hybrid DFT (HSE06) gives Zr2PtIr3Si4 (P-4m2) a ΔEf of -1.09 eV atom⁻¹. DFT (r2SCAN) gives La4In5O13 (Pbam) a calculated band gap of 0.00 eV. N12 predicts that In2B2PSb3 (P-4m2) has a ΔEf of 0.28 eV atom⁻¹. hybrid DFT (HSE06) predicts that Fe2CoPt2Ni (P4mm) (remark: doubtful: the cell isn't fully relaxed) has a net magnetization of 1.72 Bohr magnetons per atom. MACE-MPA-0 (machine-learned potential) gives Ag2AuAl (P4/mmm) a Hill shear modulus of 20.68 GPa, a Young's modulus (Voigt–Reuss–Hill average) of 57.63 GPa, a second-order elastic constant C11 of 125.3 GPa, a second-order elastic constant C12 of 65.07 GPa, a second-order elastic constant C13 of 83.91 GPa and a second-order elastic constant C33 of 98.12 GPa. DFT-LDA predicts that Fe2MnNi5 (Pmmm) has a net magnetization of 1.33 Bohr magnetons per atom. PET-MAD-S 1.6 (machine-learned potential) predicts that Ti3TaCd2C2 (P3m1) has a bulk modulus B0 of 132 GPa. MS2 predicts that orthorhombic Sr2Si (Pnma) has a mh* (harmonic average over directions) of 0.387 m_0. hybrid DFT (HSE06) gives CoPd4Ni2Ag (P4mm) (with the lattice vectors of CoPd4Ni2Cu) a DOS near EF (about ±0.2 eV) of 0.374 states/eV per atom, a spin polarization near the Fermi level of -48.41 % and a largest local magnetic moment (spin contribution) of 2.401 Bohr magnetons. rev-vdW-DF2 gives SbAs7O12 (P1) an atomic volume of 15.2 Å³ per atom. MACE-MPA-0 (machine-learned potential) predicts that CoPd7Si2 (I4/mmm) (remark: without LO-TO splitting) has a top zone-centre optical mode of 344 1/cm. r2SCAN+rVV10 predicts that Ta4MoS10 (R3m) has a DOS near EF (about ±0.4 eV) of 0.497 states/eV per atom. DFT (r2SCAN) predicts that Ga5Sb2AsSe3 (Pmm2) has a length of lattice vector a of 4.092 Å, a unit-cell parameter b of 12.29 Å, a c-axis lattice parameter of 5.878 Å, a density ρ of 5.077 g/cm3 and an average nearest-neighbour interatomic distance of 2.451 Å. DFT-LDA predicts that CdNb2O6 (C2/m) (-3.6% biaxial strain in the (001) plane, other dimensions held) has a calculated band gap of 2.90 eV. DFT (PBEsol) gives Ba2FePbC6 (P4/mmm) a ΔEf of 1.94 eV atom⁻¹. DFT (r2SCAN) predicts that Ba2HfTaO6 (P4/mmm) ((110) in-plane biaxial strain of -1%) has an out-of-plane strain normal to (110) of 0.643 %. r2SCAN+rVV10 gives WTe3 (Cmcm) a DOS near EF (about ±0.2 eV) of 0.365 states/eV per atom. DFT (PBEsol) gives Hf2ZrPd4Ge2Si2 (Immm) a bulk modulus B0 of 176 GPa. r2SCAN+SOC predicts that TaNb6WC4 (P3m1) (at 4 GPa) has a DOS near EF (about ±0.4 eV) of 0.374 states/eV per atom. DFT-LDA predicts that Mo5Pd (P4/mmm) (on the lattice of Ta5Pd) has a calculated band gap of 0.00 eV. HSE06+D3 predicts that GaSCl (Amm2) ((001) in-plane biaxial strain of -0.75%) has a distance from Cl to its farthest first-shell neighbor of 2.122 Å and an out-of-plane strain normal to (001) of 0.041 %. DFT (r2SCAN) gives ErAuCu4 (F-43m) a calculated band gap of 0.00 eV. DFT (PBEsol) predicts that HfVSb (I4/mmm) ((110) in-plane biaxial strain of +0.5%) has a DOS near EF (about ±0.2 eV) of 0.562 states/eV per atom, an elastic strain energy of 1.046 meV/atom and a mean in-plane stress (negative in compression) of 1.724 GPa. DFT (r2SCAN) gives Y3CuSe6 (P-1) (+2% [001] uniaxial strain) a length of lattice vector a of 4.258 Å, a unit-cell parameter b of 6.919 Å, a c-axis lattice parameter of 8.937 Å, a density ρ of 5.241 g/cm3, an average nearest-neighbour interatomic distance of 2.623 Å and a distance from yttrium to the closest atom in its first coordination shell of 2.835 Å. MACE-MPA-0 (machine-learned potential) predicts that Al2CoCu2 (I4/mmm) (remark: without LO-TO splitting) has a top zone-centre optical mode of 349 1/cm. TM predicts that Rh3Pt2 (R-3m) has a DOS near EF (about ±0.2 eV) of 1.479 states/eV per atom. DFT (PBEsol) predicts that NaRa2ReO6 (Fm-3m) (remark: without LO-TO splitting) has a top zone-centre optical mode of 809 1/cm. PBEsol+SOC gives ScCu2O4 (I41/a) (with the lattice vectors of GdCu2O4) a calculated band gap of 0.00 eV. v2-sregTM predicts that Cr2GeN (P63/mmc) has a net magnetization of 1.07 Bohr magnetons per atom. MACE-MPA-0 (machine-learned potential) gives RuVCoGa (F-43m) (remark: without LO-TO splitting) a top zone-centre optical mode of 235 1/cm. PET-OMat-S (machine-learned potential) predicts that VRu8 (I4/mmm) has a minimum optical phonon frequency ω_min at the Γ point (imaginary modes negative) of 119.4 1/cm. MGGAC predicts that W2CoAl3 (R-3m) has a calculated band gap of 0.00 eV.